Calculated properties

Q: What does r2SCAN+rVV10 give for the cubic ZnS(110)/rhombohedral KTbS₂(10-11) interface?
A: The separation work is 0.269 J m-2, the d_min (film–substrate) is 2.35 Å and the interface dipole is 1.50 eV.

Q: What does r2SCAN+rVV10 give for the antifluorite K₂S(110)/corundum-type Cr₂O₃(01-12) interface?
A: The separation work is 0.702 J m-2, the d_min (film–substrate) is 2.46 Å and the interface dipole is -1.55 eV.

Q: What does r2SCAN+rVV10 give for I4/mmm Na2HgO2(001) on P-1 HfZrO4(101) [baddeleyite (-101)], fit 3?
A: The separation work is 1.10 J m-2, the d_min (film–substrate) is 2.06 Å and the interface dipole is -3.24 eV.

Task: estimate the r2SCAN+rVV10 result for Pmn21 Te2SO7(010) on Fd-3m Ge(100).
Answer: separation work 0.256 J m-2, d_min (film–substrate) 2.28 Å and interface dipole 0.0937 eV

Q: What does r2SCAN+rVV10 give for a Sn(100) coating on Zr-terminated Zr₂SnC(0001)?
A: The ideal work of separation (W_sep) is 3.13 J m-2, the min(W_sep, 2γ_metal) is 1.19 J m-2, the wetting angle is 0 ° and the interface spacing is 2.54 Å.

Q: What does r2SCAN+rVV10 give for the face-centered cubic Rh(100)/cubic InAs(100) interface (remark: this method failed a lab check: work of separation)?
A: The separation work is 3.65 J m-2.

Q: What does r2SCAN+rVV10 give for P63/mmc ScAl3C3(10-10) on R3m MoS2(0001)?
A: The separation work is 0.499 J m-2, the d_min (film–substrate) is 2.47 Å and the interface dipole is -0.670 eV.

Task: estimate the r2SCAN+rVV10 result for the tetragonal CuAl₂(101)/stannite-type Cu₂CdSnTe₄(103) interface (remark: this method failed a lab check: work of separation).
Answer: separation work 1.24 J m-2

Q: What does r2SCAN+rVV10 give for Pm-3m TiRu(100) on P21/c Ag2SiS3(001) (remark: this method failed a lab check: work of separation)?
A: The separation work is 2.32 J m-2.

Q: What does r2SCAN+rVV10 give for Pm-3m AuZn(110) on Pm-3m PdCu3(110), fit 3?
A: The separation work is 2.87 J m-2, the d_min (film–substrate) is 2.46 Å and the contact potential across the interface is 0.545 eV.

Q: What does r2SCAN+rVV10 give for the trigonal Cs₂PtC₂(11-20)/cubic NaF(100) interface?
A: The separation work is 0.327 J m-2, the d_min (film–substrate) is 2.74 Å and the interface dipole is -0.218 eV.

Task: estimate the r2SCAN+rVV10 result for the trigonal Ge₂Sb₂Te₅(0001)/rhombohedral Ge₄As₂Te₇(0001) interface.
Answer: separation work 0.348 J m-2, d_min (film–substrate) 3.91 Å and interface dipole -0.103 eV

Task: estimate the r2SCAN+rVV10 result for the A15 Cr₃Si(111)/hexagonal PtSb(10-10) interface.
Answer: separation work 3.16 J m-2, d_min (film–substrate) 2.44 Å and contact potential across the interface -0.482 eV

Task: estimate the r2SCAN+rVV10 result for the tetragonal KAlF₄(001)/cubic LiCl(100) interface.
Answer: separation work 0.154 J m-2, d_min (film–substrate) 3.16 Å and interface dipole -0.112 eV

Task: estimate the r2SCAN+rVV10 result for the hexagonal Zr₅Si₃(10-10)/tetragonal LaOCl(001) interface (remark: this method failed a lab check: work of separation).
Answer: separation work 0.933 J m-2

Task: estimate the r2SCAN+rVV10 result for the face-centered cubic Au(100)/orthorhombic Na₂PtO₂(011) interface, fit 4 (remark: this method failed a lab check: work of separation).
Answer: separation work 0.840 J m-2

Task: estimate the r2SCAN+rVV10 result for bilayer TaFeSe3 (remark: this method failed a lab check: work of separation).
Answer: interfacial work of separation 0.315 J m-2

Task: estimate the r2SCAN+rVV10 result for the cubic InP(110)/tetragonal CuAlSe₂(101) interface.
Answer: separation work 0.867 J m-2, d_min (film–substrate) 2.17 Å and interface dipole -0.110 eV

Q: What does r2SCAN+rVV10 give for the cubic LaS(100)/cubic Co₂MnSi(110) interface?
A: The separation work is 1.96 J m-2, the d_min (film–substrate) is 2.66 Å and the contact potential across the interface is -2.75 eV.

Q: What does r2SCAN+rVV10 give for P-6m2 MoP(10-10) on Pmmn Cu3Ge(100)?
A: The separation work is 1.86 J m-2, the d_min (film–substrate) is 2.21 Å and the contact potential across the interface is 0.501 eV.

Q: What does r2SCAN+rVV10 give for the tetragonal Sr₃SiO₅(101)/tetragonal SnO₂(110) interface?
A: The separation work is 1.69 J m-2, the d_min (film–substrate) is 1.96 Å and the interface dipole is -1.85 eV.

Q: What does r2SCAN+rVV10 give for the hexagonal Nb₂AlC(10-10)/cubic LaSb(100) interface?
A: The separation work is 1.37 J m-2, the d_min (film–substrate) is 2.73 Å and the contact potential across the interface is 0.270 eV.

Q: What does r2SCAN+rVV10 give for the trigonal PtS₂(0001)/rhombohedral Bi₂Se₃(0001) interface?
A: The separation work is 0.253 J m-2, the d_min (film–substrate) is 3.32 Å and the interface dipole is 0.0897 eV.

Task: estimate the r2SCAN+rVV10 result for the trigonal AgScSe₂(10-10)/rhombohedral Bi₂Te₃(0001) interface.
Answer: separation work 0.298 J m-2, d_min (film–substrate) 3.02 Å and interface dipole 0.532 eV

Task: estimate the r2SCAN+rVV10 result for Fmmm Cs2P3(111) on P-6m2 InSe(0001).
Answer: separation work 0.271 J m-2, d_min (film–substrate) 3.62 Å and interface dipole -1.86 eV

Task: estimate the r2SCAN+rVV10 result for the cubic LaCd(100)/orthorhombic BaZnOS(010) interface (remark: this method failed a lab check: work of separation).
Answer: separation work 0.977 J m-2

Task: estimate the r2SCAN+rVV10 result for the rhombohedral CaCN₂(11-20)/tetragonal BaTiO₃(110) interface.
Answer: separation work 1.29 J m-2, d_min (film–substrate) 2.14 Å and interface dipole -0.645 eV

Task: estimate the r2SCAN+rVV10 result for the hexagonal Cr₂AlC(10-10)/rhombohedral RbTmO₂(10-14) interface (remark: this method failed a lab check: work of separation).
Answer: separation work 0.879 J m-2

Task: estimate the r2SCAN+rVV10 result for the tetragonal LuPO₄(100)/tetragonal MgF₂(110) interface.
Answer: separation work 0.656 J m-2, d_min (film–substrate) 2.18 Å and interface dipole -0.975 eV

Task: estimate the r2SCAN+rVV10 result for the tetragonal Hf₅Te₄(100)/trigonal Te(10-10) interface, fit 2 (remark: this method failed a lab check: work of separation).
Answer: separation work 1.08 J m-2

Task: estimate the r2SCAN+rVV10 result for the rhombohedral NaBiO₃(0001)/trigonal CaMg₂N₂(0001) interface.
Answer: separation work 1.18 J m-2, d_min (film–substrate) 2.01 Å and interface dipole -0.355 eV

Task: estimate the r2SCAN+rVV10 result for the cubic SrTe(100)/orthorhombic Ca₃VN₃(100) interface.
Answer: separation work 0.720 J m-2, d_min (film–substrate) 2.58 Å and interface dipole 1.23 eV